- Pt3CuAs8 [R-3]: r2SCAN principal component of the electric field gradient at the copper site -1.12 ×10²¹ V/m², copper electric field gradient (EFG) asymmetry parameter 0.00, magnitude of C_Q(Cu) 5.94 MHz, highest Cu NQR frequency 2.97 MHz
- Tl6AtBr5 [C2/m]: r2SCAN+rVV10 principal component of the electric field gradient at the astatine site -4.18 ×10²¹ V/m², astatine electric field gradient (EFG) asymmetry parameter 0.47
- Pb2(SeO4)F2 [No. 15]: r2SCAN principal component of the electric field gradient at the lead site 5.63 ×10²¹ V/m², lead electric field gradient (EFG) asymmetry parameter 0.76, principal component of the electric field gradient at the selenium site 2.43 ×10²¹ V/m², selenium electric field gradient (EFG) asymmetry parameter 0.81, principal component of the electric field gradient at the fluorine site -1.69 ×10²¹ V/m², fluorine electric field gradient (EFG) asymmetry parameter 0.86
- FrOCN [Ima2]: r2SCAN principal component of the electric field gradient at the francium site -8.91 ×10²¹ V/m², francium electric field gradient (EFG) asymmetry parameter 0.68, principal component of the electric field gradient at the carbon site -2.95 ×10²¹ V/m², carbon electric field gradient (EFG) asymmetry parameter 0.03, principal component of the electric field gradient at the oxygen site 11.3 ×10²¹ V/m², oxygen electric field gradient (EFG) asymmetry parameter 0.02
- cesium nickel plutonium oxide Cs2NiPu3O12 [No. 2]: r2SCAN+U principal component of the electric field gradient at the cesium site 0.91 ×10²¹ V/m², cesium electric field gradient (EFG) asymmetry parameter 0.96, magnitude of C_Q(Cs) 0.075 MHz, highest Cs NQR frequency 0.015 MHz, principal component of the electric field gradient at the nickel site -0.76 ×10²¹ V/m², nickel electric field gradient (EFG) asymmetry parameter 0.59
- Hf-Au-Ga compound Hf2Au6Ga [No. 12]: r2SCAN principal component of the electric field gradient at the hafnium site -8.92 ×10²¹ V/m², hafnium electric field gradient (EFG) asymmetry parameter 0.69, magnitude of C_Q(Hf) 727 MHz, highest Hf NQR frequency 148 MHz, principal component of the electric field gradient at the gallium site -2.20 ×10²¹ V/m², gallium electric field gradient (EFG) asymmetry parameter 0.30
- yttrium copper selenide YCu3Se3 [No. 148]: r2SCAN principal component of the electric field gradient at the selenium site -1.41 ×10²¹ V/m², selenium electric field gradient (EFG) asymmetry parameter 0.78
- Cs2ThI4Br2 [C2/m]: r2SCAN+rVV10 principal component of the electric field gradient at the bromine site 5.80 ×10²¹ V/m², bromine electric field gradient (EFG) asymmetry parameter 0.86, magnitude of C_Q(Br) 43.3 MHz, highest Br NQR frequency 24.2 MHz